Calculated properties

Formula, Space group, System, Theory, Remark, Result
tetragonal Ni9GeSb2, "P4/mmm, No. 123", "-3% uniaxial strain along [001], other dimensions held", MVS, -, calculated band gap 0.00 eV
rhombohedral AgBiSe2, R-3m, at 3 GPa, MN12-L, -, median energy of the optical transitions 2.669 eV
rhombohedral SrBiFeNbO6, "R3, No. 146", "-2.25% biaxial strain in the (0001) plane, other dimensions held", DFT (PBEsol), -, magnetic moment 0.40 μB/atom
tetragonal Cs2BaSrTe2F2, "P4mm, No. 99", at 3 GPa, SCAN0, -, calculated smallest direct gap 2.616 eV
KCoGaF6, P312, -, BEEF-vdW, -, largest spin moment on one atom 2.701 μB
triclinic InSeCl7, "P1, No. 1", at 3 GPa, HSE06+D3, -, longest distance from In to its first shell of neighbours 2.378 Å; change in volume -17.89 %
tetragonal HfMnAg, "I4mm, No. 107", -, MACE-MPA-0 (machine-learned potential), doubtful: it relaxed to a cell whose proportions differ from the given one's by over 8%, shear modulus (Hill average) 41.33 GPa; Young's modulus (Hill average) 108.8 GPa; elastic constant C11 148.9 GPa; elastic constant C12 85.43 GPa; elastic constant C13 88.28 GPa; elastic constant C33 98.75 GPa
orthorhombic W3TaB4, "Amm2, No. 38", +3% biaxial strain in the (100) plane, DFT (r2SCAN), -, longest distance from W to its first shell of neighbours 2.616 Å; strain normal to the (100) plane -2.091 %